DFT (PBEsol) run on SrNiPb3 [I4mm], on the lattice of SrNiGe3 finished: electronic DOS in a window of about ±0.2 eV centered on the Fermi energy = 0.231 states/eV per atom
r2SCAN+rVV10 run on Mo8Ni [I4/mmm] finished: electronic DOS in a window of about ±0.2 eV centered on the Fermi energy = 0.967 states/eV per atom
BEEF-vdW run on TaCoAl5 [P4/mmm] finished: formation enthalpy = -0.29 eV/atom
PBEsol+D3(BJ) run on C6H6IP [P21/m], at 2 GPa finished: calculated VBM–CBM gap = 2.46 eV
DFT (r2SCAN) run on Sb2RuFeO6 [Cm], -3% uniaxial strain along [100] finished: a-axis length = 5.630 angstrom, length of lattice vector b = 5.738 angstrom, cell length c = 8.173 angstrom, mass per unit volume = 6.248 g/cm3, nearest-neighbor distance averaged over all atoms = 1.984 angstrom, shortest Ru–X distance (X in the first shell) = 2.011 angstrom
MACE-MPA-0 (machine-learned potential) run on TiSi4C5 [R3m] finished: single-crystal elastic constant C44 = 95.41 GPa, ν_H = 0.260, longitudinal acoustic velocity (polycrystalline average) = 10.38 km/s, isotropic aggregate V_S = 5.913 km/s, Debye temperature (elastic) = 876.9 K
PET-OMAD-S (machine-learned potential) run on BiSbSeTe2 [C2], at 2 GPa finished: cell volume per atom = 28.2 Å³/atom
DFT (PBEsol) run on Ba2PtIrSb2 [P-6m2] finished: mass per unit volume = 8.786 g/cm3, nearest-neighbor distance averaged over all atoms = 2.918 angstrom, a-axis length = 4.496 angstrom, cell length c = 9.777 angstrom, avg. NN distance at the Ir site (3 neighbors) = 2.596 angstrom